Computed values

crystal & symmetry & case & theory & surface energy σ [J m-2] \\
\hline
GeMn₂O₆ & P3̄1m & (101̄1) surface & r²SCAN & 1.16 \\
Ba₂CaO₆Te & Fm3̄m & (100) surface & r²SCAN & 1.16 \\
Ba4ZnO5 & Imm2 & (121) surface & r²SCAN & 0.54 \\
AlZn₂Zr & P4/mmm & (212) surface & r²SCAN & 1.85 \\